DFT results

ZrSi7 in Fm-3m, cubic, constrained to the ZrAl7 lattice by GGA-PBEsol (remark: doubtful) → density of states within about 0.2 eV of the Fermi level 0.438 states/eV per atom
Mo3AlGa2Sb3 in Fmm2, -0.8% biaxial strain in the (100) plane by optB86b-vdW → density of states within about 0.2 eV of the Fermi level 0.144 states/eV per atom
Li3Tl in Fm-3m, cubic, (111) biaxial strain, ε = +0.5% by WC → density of states within about 0.2 eV of the Fermi level 0.393 states/eV per atom, mean Fermi velocity 8.433 10⁵ m/s
CGe2Si5 in R3m by GGA-PBEsol → density of states within about 0.2 eV of the Fermi level 0.112 states/eV per atom
Au5Ni in P4/mmm, tetragonal by HSE → density of states within about 0.2 eV of the Fermi level 0.277 states/eV per atom, shear modulus (Hill average) 33.27 GPa, Young's modulus (Hill average) 93.07 GPa, elastic constant C11 194.3 GPa, elastic constant C12 119.3 GPa, elastic constant C13 144.7 GPa
Sc2CuGa3 in P3m1, trigonal, constrained to the Sc2AuGa3 lattice by r²SCAN → density of states within about 0.2 eV of the Fermi level 0.200 states/eV per atom, Drude plasma energy (mean over directions) 2.300 eV, Drude plasma energy (in the basal plane) 2.599 eV, Drude plasma energy (along c) 1.540 eV, resistivity times mean free path, ρλ (mean over directions) 44.58 10⁻¹⁶ Ω m², resistivity times mean free path, ρλ (in the basal plane) 35.43 10⁻¹⁶ Ω m²
AuAlF6 in R-3, rhombohedral, constrained to the CuAlF6 lattice by r2SCAN+D3(BJ)-ATM (remark: doubtful: a missing or small moment may come from starting with too little spin, or none) → density of states within about 0.2 eV of the Fermi level 1.339 states/eV per atom
Ca2CuIn in P4/mmm, on the lattice of Ca2AgIn by LDA → density of states within about 0.2 eV of the Fermi level 0.727 states/eV per atom
Mg2LiAg in Fm-3m, cubic by GGA-PBEsol → density of states within about 0.2 eV of the Fermi level 0.340 states/eV per atom, mean Fermi velocity 10.22 10⁵ m/s, Drude plasma energy (mean over directions) 7.491 eV, resistivity times mean free path, ρλ (mean over directions) 9.559 10⁻¹⁶ Ω m²
VNbMoP3 in R3, rhombohedral, (0001) biaxial strain, ε = +0.8% by GGA-PBEsol → density of states within about 0.2 eV of the Fermi level 0.484 states/eV per atom, energy relative to the unstrained cell 1.400 meV/atom, mean in-plane stress, positive in tension 2.133 GPa
V2Rh3 in Immm, orthorhombic, external pressure of 16 GPa by AM05 → density of states within about 0.2 eV of the Fermi level 1.019 states/eV per atom
Lu2AsTe in R-3m, rhombohedral by r2SCAN+SOC → density of states within about 0.2 eV of the Fermi level 0.343 states/eV per atom, mean Fermi velocity 6.547 10⁵ m/s
V3Nb3Pt2 in R32, on the lattice of Ta3Nb3Pt2 by HSE → density of states within about 0.2 eV of the Fermi level 0.384 states/eV per atom, spin polarisation near the Fermi level -45.19 %, largest spin moment on one atom 1.735 μB
CrZnAl2 in I-4m2, tetragonal by r²SCAN (remark: doubtful: a missing or small moment may come from starting with too little spin, or none) → density of states within about 0.2 eV of the Fermi level 0.203 states/eV per atom, mean Fermi velocity 1.696 10⁵ m/s
WNi2 in Immm, orthorhombic by rev-vdW-DF2 → density of states within about 0.2 eV of the Fermi level 0.605 states/eV per atom, mean Fermi velocity 4.159 10⁵ m/s
Ag2Au in I4/mmm, tetragonal, constrained to the Pd2Au lattice by LDA → density of states within about 0.2 eV of the Fermi level 0.251 states/eV per atom, mean Fermi velocity 12.60 10⁵ m/s
Pt3Pd in Pm-3m, on the lattice of Pt3Ag by HSE → density of states within about 0.2 eV of the Fermi level 1.201 states/eV per atom
Ce2O2Se (cerium oxyselenide) in P-3m1, trigonal by GGA-PBEsol → density of states within about 0.2 eV of the Fermi level 2.239 states/eV per atom, spin polarisation near the Fermi level 90.04 %, largest spin moment on one atom 0.768 μB
HfNiP in P-6m2, hexagonal by rSCAN → density of states within about 0.2 eV of the Fermi level 0.526 states/eV per atom, mean Fermi velocity 4.375 10⁵ m/s
InAu2Sb in Pm, monoclinic, +0.75% strain applied along the [010] axis by GGA-PBEsol → density of states within about 0.2 eV of the Fermi level 0.395 states/eV per atom, mean Fermi velocity 9.055 10⁵ m/s, energy relative to the unstrained cell 0.232 meV/atom, uniaxial stress, positive in tension 0.354 GPa
Cu2Ge in Fm-3m by HSE → density of states within about 0.2 eV of the Fermi level 0.318 states/eV per atom, mean Fermi velocity 12.43 10⁵ m/s
Cu2In in Cmcm, orthorhombic, (001) biaxial strain, ε = +0.5% by MS-B86bl → density of states within about 0.2 eV of the Fermi level 0.276 states/eV per atom
TaPd2P2 in P-3m1, trigonal, constrained to the ZrPd2P2 lattice by LDA → density of states within about 0.2 eV of the Fermi level 0.543 states/eV per atom
YAgAs in P63/mmc, hexagonal, constrained to the YPdAs lattice by LDA → density of states within about 0.2 eV of the Fermi level 0.556 states/eV per atom
Ti2VGe6 in C222 by r2SCAN+SOC → density of states within about 0.2 eV of the Fermi level 0.375 states/eV per atom
BaSbSi in P-6m2, hexagonal by sX-LDA → density of states within about 0.2 eV of the Fermi level 0.436 states/eV per atom, mean Fermi velocity 7.250 10⁵ m/s
ScZrNi2 in Fm-3m, cubic by WC → density of states within about 0.2 eV of the Fermi level 0.875 states/eV per atom, mean Fermi velocity 3.814 10⁵ m/s
Co2PtPd in P4/mmm, tetragonal by HSE (remark: doubtful: the cell isn't fully relaxed) → density of states within about 0.2 eV of the Fermi level 0.341 states/eV per atom, spin polarisation near the Fermi level -41.02 %, largest spin moment on one atom 2.494 μB
Sc2FeCuCo4C2 in I4/mmm, tetragonal by vdW-DF3-opt1 → density of states within about 0.2 eV of the Fermi level 0.588 states/eV per atom
Ti2MoC in C2/m by MS-B86bl → density of states within about 0.2 eV of the Fermi level 0.738 states/eV per atom, mean Fermi velocity 3.099 10⁵ m/s
Zr3Ga in Pm-3n, cubic by r²SCAN → density of states within about 0.2 eV of the Fermi level 1.033 states/eV per atom, shear modulus (Hill average) 55.85 GPa, Young's modulus (Hill average) 142.3 GPa, elastic constant C11 196.8 GPa, elastic constant C12 58.84 GPa, elastic constant C44 48.48 GPa
Cd2SSe in I41/amd, tetragonal, (001) biaxial strain, ε = -1.5% by LDA → density of states within about 0.2 eV of the Fermi level 0.262 states/eV per atom, energy relative to the unstrained cell 4.834 meV/atom, mean in-plane stress, positive in tension -2.599 GPa